Computed values

Within GGA-PBEsol, Co4PdNi3 (space group C2/m) is found to have a D(E) averaged from about 0.4 eV below to about 0.4 eV above EF of 1.163 states/eV per atom, an electron spin polarization in an energy window around EF of -62.57 % and a maximum local spin moment of 1.741 Bohr magnetons.

A neutral Zn vacancy (site 2 of 3) in Zn7Al (space group P-6m2) (48-atom cell, Zn-rich) was studied in GGA-PBEsol, where its E_form equals 0.39 eV.

A two-dimensional structure of monoclinic ZrS2I2 (space group C2/m) (4L) was studied in HSE06+D3, where its computed lowest direct bandgap equals 2.281 eV.

the tetragonal LaCu2Zn4(101) surface (space group I4/mmm) (d_slab = 12.1 Å) was studied in HSEsol, where its D(E) averaged from about 0.2 eV below to about 0.2 eV above EF equals 0.402 states/eV per atom.

Within HSE, the monoclinic Ca2NbN3(001) surface (space group C2/c) (d_slab = 7.9 Å) is found to have a computed energy gap of 2.62 eV.

Within HSE, monoclinic KHO (space group P2_1/c) is found to have a computed largest gap near EF of 5.436 eV and a computed occupied-unoccupied gap of 5.436 eV.

tetragonal FeCoPd2As2 (space group P-4m2) was studied in MACE-MPA-0 (machine-learned potential), where its stiffness matrix element C44 equals 21.26 GPa, its νH equals 0.397, its isotropic aggregate VP equals 4.812 km/s, its S-wave velocity of the polycrystalline material equals 1.986 km/s and its Debye temperature from elastic wave velocities equals 277.6 K.

the tetragonal SrMg2AuGa(100) surface (space group I4mm) (d_slab = 4.4 Å) was studied in HSE, where its D(E) averaged from about 0.2 eV below to about 0.2 eV above EF equals 0.552 states/eV per atom.

Within mBEEF, trigonal indium(III) telluride (In2Te3) (space group P-3m1) is found to have a D(E) averaged from about 0.4 eV below to about 0.4 eV above EF of 0.443 states/eV per atom.

Within MACE-MPA-0 (machine-learned potential), Pd4Te (space group P-421c) is found to have a bulk modulus B0 of 128 GPa.

The (100) surface of MnB (space group Cmcm) (8.7 Å film) was studied in PBEsol+SOC, where its D(E) averaged from about 0.2 eV below to about 0.2 eV above EF equals 0.749 states/eV per atom, its maximum local spin moment equals 3.118 Bohr magnetons and its maximum magnitude of the site-projected orbital moment equals 0.015 Bohr magnetons.

A film with its surfaces parallel to the (100) planes of K2CdGeSe4 (approximately 8 Å thick, indexed in the ordered unit cell, with S on the outermost Se sites) was studied in HISS+SOC, where its ionisation energy equals 6.59 eV.

A neutral vacant zirconium site in orthorhombic Hf2ZrIrAu2Al3 (space group Amm2) (36-atom supercell, referenced to the pure elements) was studied in OFR2 (remark: doubtful: it includes the strain energy of another functional's geometry), where its E_form equals 3.59 eV.

Within GGA-PBEsol, the (100) surface of Cu2InAlS4 (space group I-42m) (10.8 Å film) is found to have an electron affinity χ of 4.05 eV.

Nitrogen at the oxygen position (3-fold site) in monoclinic vanadium pentoxide (V2O5) (space group C2/m) (1 out of 20) was studied in MS-B86bl (remark: doubtful: it includes the strain energy of another functional's geometry), where its substitution energy E_sub equals 4.53 eV.

Within r2SCAN+rVV10, a neutral vacant nickel site (8-fold site) in hexagonal YNi4Ga6 (space group P-6m2) (calculated in a cell of 33 atoms) is found to have a D(E) averaged from about 0.4 eV below to about 0.4 eV above EF of 0.369 states/eV per atom.